Simulation summary

Ba<sub>3</sub>PtO<sub>4</sub> in No. 139 | PBEsol (remark: doubtful) | hole mass (harmonic mean over directions): 2.518 m_e
Zr3Cu3SiGe2 in P-62m | PBEsol | elastic constant C33: 238.7 GPa | elastic constant C44: 120.5 GPa | Poisson's ratio (Hill average): 0.262 | longitudinal speed of sound in a polycrystal: 5.867 km/s | transverse speed of sound in a polycrystal: 3.330 km/s | elastic Debye temperature: 441.0 K
Hf<sub>2</sub>NiS<sub>4</sub> in No. 8 | HSE06 | mean distance from Hf to its 7 nearest neighbours: 2.606 Å
FrRbK<sub>2</sub>OBr<sub>2</sub> in No. 107 | LDA | volume: 31.8 Å³/atom